First-principles data

Calculations on WNb2CN2 (C2) with DFT-PBE yield a density of states within about 0.2 eV of the Fermi energy of 0.119 states/eV per atom.